Task: estimate the ωB97M-V/SMD//B3LYP-D4 result for the second transition state in the aqueous cleavage of the Hf-O bond of HfF3-OSi(OH)3 (a cluster model of Hf silicate) by HCl (3 further explicit waters, etchant at 1 mol/L, its parts already together, a path on which the metal first binds the new group; at this point: H transfer).
Answer: Hf-O Wiberg bond order (bond to the leaving group) 0.46, intrinsic atomic orbital charge on the central Hf 1.77 e and intrinsic atomic orbital charge on the leaving O -0.94 e